Calculated properties

- CoCrCl4 [Fdd2]: r²SCAN+U calculated bandgap energy 1.26 eV
- AuO(OH) [Pmn21]: DFT-HSE06 calculated bandgap energy 3.17 eV
- CoMnFe2O6 [R3]: DFT-HSE06 calculated bandgap energy 2.23 eV
- BaPbAu2Se4 [I222]: DFT-HSE06 calculated bandgap energy 0.24 eV